[r2SCAN+rVV10] Ni12GaTe20Br3 (space group P-3m1): theoretical density = 6.85 g/cm³, formation energy with respect to competing phases = 29 meV atom⁻¹, E_coh per atom = 3.52 eV/atom, density of states at the Fermi level = 0.47 per eV per atom
[r2SCAN meta-GGA] RbK3Cu12Se8 (space group Pm): magnetization M = 0.0 μ_B/atom
[HSE06 hybrid DFT] W3Te2Se4 (space group P3m1): computed E_gap = 0.7 eV
[r2SCAN meta-GGA] CsCu2VTe4 (space group Ama2), (010) surface: VBM depth below vacuum = 3.8 eV